Computed values

tetragonal BCTh (space group P4122, tetragonal); r²SCAN; shortest B–C bond length 1.50 Å; shortest Th–C bond length 2.48 Å
KMgCoH6 (space group P312); r²SCAN + spin-orbit coupling; spin splitting of the valence band 97 meV; conduction-band spin splitting Δc 12 meV
PmPaSe4 (space group C2/m); HSE06 (remark: 4f levels left out); calculated band-gap energy 1.82 eV
NpCu4Al8 (space group I4/mmm); r²SCAN; C11 222 GPa; C12 67.1 GPa; C13 59.7 GPa; C33 216 GPa; C44 74.7 GPa; C66 84.8 GPa
BaNiAl4 (space group Pmma); r²SCAN; shortest Ni–Al bond length 2.29 Å; shortest Ba–Ni bond length 3.48 Å
rhombohedral HfLaN2 (space group R-3m, rhombohedral); r²SCAN; C11 344 GPa; C12 86.9 GPa; C13 132 GPa; C33 369 GPa; C44 133 GPa; C14 10.2 GPa
tetragonal BrOPr (space group P4/nmm, tetragonal); r²SCAN; avg. Bader vol. (Pr) 18.5 Å^3; avg. Bader vol. (O) 13.2 Å^3; avg. Bader vol. (Br) 33.2 Å^3
Ni3N (space group P6322); r²SCAN; 3d orbital population per Ni atom (occupied states) 8.7; barycentre of the filled part of the Ni 3d band referenced to the Fermi energy -2.05 eV; 2p orbital population per N atom (occupied states) 4.2; barycentre of the filled part of the N 2p band referenced to the Fermi energy -7.34 eV